Computed values

With HSE06-D3(BJ)//r2SCAN+rVV10, we obtain for the reaction [C6H5S]* + HfCp(NMe2)3 → NMe2* + [C6H5S]Hf(C5H5)(NMe2)2 (HfCp(NMe2)3 = (cyclopentadienyl)tris(dimethylamido)hafnium) at a full inhibitor layer of benzenethiol (bound by PhSH + OH* → C6H5S* + H2O; 4.2 per nm²), less one molecule per cell, on non-crystalline HfO₂ with 6.7 surface OH groups per square nanometer (surface cell area 1.19 nm²) (remark: not checked against measurements; from a constrained structure, not a true saddle; one patch of a glass that a learned potential made) a saddle-point energy relative to the isolated reactants of 0.71 eV and an activation barrier relative to the adsorbed state of 1.67 eV.

Calculations on the reaction Si(OH)(OtBu)3 → C12H27O4Si* + H* (by C-H scission; Si(OH)(OtBu)3 = tris(tert-butoxy)(hydroxy)silane) on clean W(110) (surface cell area 1.13 nm²) with RPBE//r2SCAN+rVV10 (remark: r2SCAN+rVV10 missed its lab check on barriers; crowded by its periodic images) yield a saddle-point energy relative to the isolated reactants of 2.03 eV.

Calculations on the reaction Si-CH3 + HF → Si-F + CH4 of one molecule with one Si-CH3 bond in organosilicate glass (SiCOH) with one methyl group to three Si (modelled as Si30C10O55H30) (mean over 3 typical bonds) with PBE0-D3(BJ) on r2SCAN+rVV10 geometries (remark: barely checked against measurements; the glass is a bond-switching model; probably about 0.2 eV too low, to judge by coupled cluster on molecules) yield a relative TS energy ΔETS (w.r.t. the gas-phase reactant and guest-free glass) of 1.56 eV and a reaction barrier measured from the molecule's most stable state beside the bond of 2.01 eV.

Calculations on the reaction Mo(CO)6 → Mo(CO)5* + CO at a full inhibitor layer of acetic acid (bound by AcOH + NH2* → C2H3O2* + NH3; 4.3 per nm²) on amorphous Si₃N₄ with 4.3 NH₂ and 4.3 NH per 100 Å² of surface (surface cell area 1.16 nm²) with r2SCAN+rVV10 (remark: not checked against measurements; its edge-sharing tetrahedra may be unusually reactive; one patch of a glass that a learned potential made; the slab has a lower form) yield a saddle-point energy relative to the isolated reactants of 1.31 eV, an activation barrier relative to the adsorbed state of 1.93 eV, a transition-state destabilization by the inhibitor (positive if raised), inhibited minus uninhibited surface at their respective best sites of 0.77 eV, an energy of the adsorbed products relative to the separated reactants of 0.68 eV and an overall reaction energy, separated reactants to separated products of 0.84 eV.

With optB88-vdW//r2SCAN+rVV10, we obtain for the reaction [C4H9O3P]H* + Mo(NtBu)2(NMe2)2 → [C4H9O3P]Mo(NtBu)2(NMe2)* + HNMe2 (Mo(NtBu)2(NMe2)2 = bis(tert-butylimido)bis(dimethylamido)molybdenum) at a full inhibitor layer of butylphosphonic acid (bound by BuPO3H2 + OH* → PC4H10O3* + H2O; 3.4 per nm²), less one molecule per cell, on non-crystalline SiO₂ with 4.1 surface OH groups per square nanometer (surface cell area 1.45 nm²) (remark: not checked against measurements; a lower path may exist; one patch of a glass that a learned potential made; the slab has a lower form; the top may be a constrained point on the way into the layer) a saddle-point energy relative to the isolated reactants of -1.14 eV.

With optB88-vdW//r2SCAN+rVV10, we obtain for the reaction Ru(PhEt)(Et-chd) → Ru(PhEt)* + Et-chd* (Ru(PhEt)(Et-chd) = (1-ethyl-1,4-cyclohexadiene)(ethylbenzene)ruthenium) at a full inhibitor layer of acetylacetone (enol) (bound by Hacac → C5H7O2* + ½ H2; 2.5 per nm²) on clean Ru(0001) (surface cell area 1.57 nm²) (remark: not checked against measurements; from a constrained structure, not a true saddle; the inhibitors move aside, over an unknown barrier) a saddle-point energy relative to the isolated reactants of 2.91 eV, an activation barrier relative to the adsorbed state of 4.15 eV and a transition-state destabilization by the inhibitor (positive if raised), inhibited minus uninhibited surface at their respective best sites of 4.73 eV.

Calculations on the reaction C4H10N* + H2O → BuNH2 + OH* at a full inhibitor layer of butylamine (bound by BuNH2 → C4H10N* + ½ H2; 6.1 per nm²) on clean Cu(111) (surface cell area 1.48 nm²) with optB88-vdW//r2SCAN+rVV10 (remark: r2SCAN+rVV10 missed its lab check on layers' densities and losses; an unconfirmed saddle) yield a saddle-point energy relative to the isolated reactants of 0.32 eV and a largest Ea from a path minimum of 0.01 eV.

With optB88-vdW//r2SCAN+rVV10, we obtain for the reaction MoOCl4 → MoOCl3* + Cl* on clean Ir(111) (surface cell area 1.02 nm²) (remark: r2SCAN+rVV10 missed its lab check on barriers; other bonds change too) a saddle-point energy relative to the isolated reactants of -2.56 eV.

With rev-vdW-DF2//r2SCAN+rVV10, we obtain for the reaction OctPO3H2 → C8H18O3P* + H* (by C-H scission; OctPO3H2 = octylphosphonic acid) on clean Mo(110) (surface cell area 1.54 nm²) (remark: r2SCAN+rVV10 missed its lab check on barriers) a saddle-point energy relative to the isolated reactants of -1.40 eV.

Calculations on the reaction O-[C6H15Si]* + MoO2Cl2 → O-MoOCl2(O[C6H15Si])* at a full inhibitor layer of butyl(dimethylamino)dimethylsilane (bound by SiMe2(nBu)(NMe2) + H* → SiC6H15* + C2H7N; 2.7 per nm²), less one molecule per cell, on non-crystalline Al₂O₃ with 7.2 surface OH groups per square nanometer (surface cell area 1.11 nm²) with rev-vdW-DF2//r2SCAN+rVV10 (remark: not checked against measurements; an unconfirmed saddle; one patch of a glass that a learned potential made; the reference layer relaxed to a lower form; the slab has a lower form) yield a saddle-point energy relative to the isolated reactants of 0.38 eV and an activation barrier relative to the adsorbed state of 1.12 eV.

With r2SCAN+rVV10, we obtain for the reaction [C2H5O]* + Ru(PhEt)(Et-chd) → [C2H5O]Ru(PhEt)* + Et-chd (Ru(PhEt)(Et-chd) = (1-ethyl-1,4-cyclohexadiene)(ethylbenzene)ruthenium) at a full inhibitor layer of ethanol (bound by EtOH → C2H5O* + ½ H2; 6.7 per nm²) on clean (100)-oriented TiN surface (surface cell area 1.78 nm²) (remark: not checked against measurements; from a constrained structure, not a true saddle) a saddle-point energy relative to the isolated reactants of 5.26 eV.

With PBE0-D3(BJ) on r2SCAN+rVV10 geometries, we obtain for the reaction Si-N + H2O → Si-OH + H-N of one molecule with one Si-N bond in amorphous SiBCN with 8% H (modelled as Si28B24N54C8H10) (lowest found in a search over such bonds) (remark: barely checked against measurements; the glass is a bond-switching model; this glass's gap and easiest reactions may be those of defects; probably about 0.2 eV too low, to judge by coupled cluster on molecules; the molecule may have easier ways to react) a relative TS energy ΔETS (w.r.t. the gas-phase reactant and guest-free glass) of -0.59 eV.

With r2SCAN+rVV10, we obtain for the reaction MoCl5 → MoCl4* + Cl* at a full inhibitor layer of (dimethylamino)trimethylsilane (bound by SiMe3(NMe2) + H* → SiC3H9* + C2H7N; 3.9 per nm²), less one molecule per cell, on non-crystalline Ta₂O₅ with 4.7 surface OH groups per square nanometer (surface cell area 1.27 nm²) (remark: not checked against measurements; a higher saddle may lie on the way; an unconfirmed saddle; one patch of a glass that a learned potential made; the slab has a lower form) a saddle-point energy relative to the isolated reactants of 0.10 eV and an activation barrier relative to the adsorbed state of 0.62 eV.